* mercury thallium chloride (HgTlCl), (100)-cut slab, slab thickness of about 9 Å, indexed in the ordered cell, Cl atoms nearest the surface replaced with Br: HSE06 hybrid DFT theoretical smallest direct gap 2.124 eV